Crystal	Case	Method	Remark	⁶⁷Zn C_Q [MHz]
a-InGaZnO4 model prepared by cooling at 270 K/ps	Zn atom (bonded to 4 O at 1.89 to 2.12 Å), pristine, quenched model 1	r2SCAN with semicore states	such values missed their lab check; a learned potential made the glass	25.3